substrate-free HfO$_{2}$ film 8 cation layers thick, cut parallel to the (110) plane of the monoclinic P21/c crystal, H$_{2}$O coverage of 1 per 38 Å² on each side; one-shot HSE06 on r2SCAN+rVV10 orbitals and geometries (remark: not checked against measurements); energy relative to the bulk monoclinic (P21/c) phase and free H2O at 0 K: 218.8 meV per cation
amorphous 5:1:6 indium-gallium-zinc oxide, In atom (bonded to 5 O; to 6 O without the defect; 2.67 Å from the defect) at an O vacancy (charge +2; the missing O was bonded to 2 In and 2 Zn; nearest metals In at 2.5 Å, Zn at 2.6 Å, Zn at 2.6 Å, Zn at 2.6 Å and In at 2.7 Å); LAK on r2SCAN geometries (remark: such values missed their lab check, which had only other elements; a learned potential made the glass); quadrupole coupling C_Q of ¹¹⁵In: 282 MHz
gaseous P(vinyl), name: vinylphosphorus; binary-encounter-Bethe (BEB) theory on Hartree-Fock orbitals with an ωB97M-V threshold (remark: not checked against measurements); peak total electron-impact ionization cross section: 8.51 Å²; electron energy at the peak of the ionization cross section: 65 eV
AlH$_{3}$I* + ScI$_{2}$* → AlH$_{2}$I* + ScHI$_{2}$* on Al$_{3}$Sc(111) (Al/Sc termination); RPBE//rev-vdW-DF2 (remark: this method puts whole depositions too far uphill; a pose with a barely broken bond is lower); reaction energy (each species adsorbed separately): -0.48 eV